amorphous InGaZnO$_{4}$ cooled from the melt at 3 K/ps, O atom (bonded to 1 In and 3 Zn; 2.70 Å from the defect) at interstitial H (charge -1; as H on metal; nearest metals Zn at 1.7 Å, Ga at 1.8 Å, Ga at 3.0 Å, Zn at 3.3 Å and Ga at 3.3 Å); r²SCAN (remark: such values missed their lab check; a learned potential made the glass; usually not the lowest form at this charge; includes a lasting rearrangement of the glass); C_Q(¹⁷O): -1.04 MHz; quadrupolar asymmetry parameter η$_{Q}$: 0.72